First-principles data

Formula  Theory  Nearest-neighbour W–W spacing (minimum) [Å]
Σ73 (1 1 12)[1-10] symmetric tilt grain boundary in bcc W  r2SCAN meta-GGA  2.60